Computed values

* huntite-type erbium iron borate (R32, No. 155): r2SCAN+U (remark: 4f moments left out) largest local moment 4.04 Bohr magnetons, J$_{s}$ 0.00 T, magnetic energy difference ΔE = E$_{other}$ − E$_{FM}$ (lowest-energy other order) -25 meV per magnetic atom
* MoPd$_{7}$ (I4/mmm, No. 139): r2SCAN (remark: the magnetic order is undecided) largest local moment 0.54 Bohr magnetons, J$_{s}$ 0.00 T, magnitude of the spin polarisation P at the Fermi energy 0.00 %, magnetic energy difference ΔE = E$_{other}$ − E$_{FM}$ (lowest-energy other order) -2 meV per magnetic atom